First-principles data

Cs<sub>2</sub>CaCd<sub>2</sub>S<sub>4</sub> (space group C2/m), uniaxial [100] strain of +2.4%, laterally clamped / PBEsol / calculated smallest direct gap: 1.939 eV
Ti<sub>3</sub>Pt<sub>3</sub>Ge<sub>2</sub>Sn (space group I-4m2) / PET-OMAD-S (machine-learned potential) / mean atomic volume: 18.0 Å^3/atom